DFT results

At the PBEsol level, Si on the Ir site in IrAl (Pm-3m) (remark: not checked against measurements) shows a formation energy relative to that of Si's most stable site (extreme Ir-rich limit, where a native defect costs no energy) of 2.74 eV, a formation energy relative to that of Si's most stable site (extreme Al-rich limit, where a native defect costs no energy) of 2.41 eV and a formation energy relative to that of Si's most stable site (chemical potentials midway between their two extremes) of 2.58 eV.
At the rev-vdW-DF2 level, atomic Cl coadsorbed with 23.6 preadsorbed B atoms per nm² on Ru(0001) (slab cell with a surface area of 1.02 nm²) (remark: this method missed its lab check on clean surfaces; the surface itself rearranges; the layer has a lower arrangement that the search missed; the search may have missed a lower arrangement of the layer) shows an adsorption energy (negative if bound) of -3.37 eV and a change in adsorption energy from the clean surface (positive if weaker) of 0.65 eV.
At the PBEsol + Boltzmann transport with a constant mean free path level, La2PI2 (P-3m1) (r2SCAN-optimized geometry) (remark: the same calculation in r2SCAN missed its lab check; without dispersion, so weakly bound layers or chains may lie too far apart; so anisotropic that a polycrystal's value can lie far from the mean; numerically unsure, as it hardly conducts in one direction) shows an ordinary weak-field Hall coefficient at 295 K (negative if electron-like) (field along a) of -4.89 ×10⁻¹⁰ m³/C, an ordinary weak-field Hall coefficient at 295 K (negative if electron-like) (field along c) of -10.1 ×10⁻¹⁰ m³/C and an ordinary weak-field Hall coefficient at 295 K (negative if electron-like) (averaged over directions) of -6.63 ×10⁻¹⁰ m³/C.
According to PBEsol at r2SCAN's lattice, a C–Sn defect pair (C(O)–Sn(Ga)) in monoclinic Ga2O3 (charge -1, at a 4-fold site of O and a 6-fold site of Ga, C1 symmetry, local vibrational mode: the only one, mainly a stretch of Ga-C) (remark: its lab check passed, but had no case like this) has a harmonic wavenumber of 892 cm-1.
According to HISS, an O dangling bond (backed by three Hf) with added H near the interface of amorphous HfO2 on monolayer MoS2 (d_int = 2.0 Å (in a-HfO2, from interface #1)) (remark: one site in one model; the carrier is trapped on other atoms nearby; a lower structure may be missing; not checked against measurements) has a binding energy (positive if bound) relative to a free H atom (charge 0 before and after) of 4.68 eV and a binding energy (positive if bound) relative to a free H atom (Fermi level at the VBM of monolayer MoS2) of 4.68 eV.
At the LAK on r2SCAN geometries level, an In atom (neighbours O at 2.03, 2.19, 2.23, 2.33 and 2.42 Å; H at 1.88 Å; nearest metal Ga at 2.96 Å; 1.88 Å from the defect) at an O vacancy holding one H (charge -1; as H on metal; the missing O was bonded to 3 In and 1 Ga; nearest metals Ga at 1.6 Å, In at 2.2 Å, In at 2.4 Å, In at 2.5 Å and Ga at 3.4 Å) in a-In–Ga–Zn–O with cation ratio In:Ga:Zn = 2:1:2 (remark: such values missed their lab check, which had only other elements; a learned potential made the glass; the structure isn't a minimum in HSE06; it may ionize in a larger cell; metals trap two of the electrons, and in HSE06 such forms are almost never as stable as charge +1) shows a quadrupole coupling C_Q of ¹¹⁵In of -175 MHz and a field-gradient asymmetry η of 0.51.
At the rev-vdW-DF2//r2SCAN+rVV10 level, SiH(NMe2)3 adsorbed on bare α-Al2O3(0001) (adsorbed without dissociation, 0.73/nm²) (remark: not checked against measurements) shows an adsorption energy (negative if bound) of -2.16 eV.
According to r2SCAN, N dopant at an Si lattice site, 1/2⟨110⟩{001} Lomer edge dislocation, in Si (Fd-3m) (Burgers vector 1/2⟨110⟩, line along ⟨110⟩, glide plane (001), core structure: 5/7 ring, one defect per 15.4 Å of line) (remark: not checked against measurements; the crystal between the cell's cores is strongly sheared) has a transition level above the bulk valence band (+1/0, in the bulk) of 0.14 eV and a transition level above the bulk valence band (0/-1, in the bulk) of 0.68 eV.